Computed values

formula; space group; theory; result
TaZr₂MoP₄; Pmm2, no. 25; OFR2; DOS near EF (about ±0.2 eV) 0.653 states/eV per atom
Gd₂YAg₂Al; I4mm, no. 107; HSE06 hybrid DFT; "DOS near EF (about ±0.4 eV) 0.551 states/eV per atom; spin polarization ratio near the Fermi energy 16.47 %; highest spin magnetic moment among all atomic sites 7.250 μ_B; alloy formation enthalpy from the P4/mmm parent compounds Y₃Ag₂Al and Gd₃Ag₂Al 1.122 meV/atom"